Simulation summary

Task: estimate the r2SCAN result for cubic Ba4Al6O13 (barium aluminum oxide) (space group I-43m, cubic).
Answer: mean specific surface energy of the Wulff polyhedron 1.26 J/m², ECS flatness 1, elongation of the crystal's equilibrium form 1, equilibrium morphology sphericity 0.98 and ΔE_f (5 nm particle) -3.092 eV per atom